Calculated properties

[ωB97X-D3(BJ)] gaseous TaCl4(SMe)⁺, doublet, cation of: tetrachloro(methanethiolato)tantalum: θ_max(Cl–Ta–S) = 179 °
[ωB97X-D3(BJ)] gaseous TaCl5(SMe2)⁻, doublet, anion of: pentachloro(dimethyl sulfide)tantalum: θ_max(Cl–Ta–S) = 179 °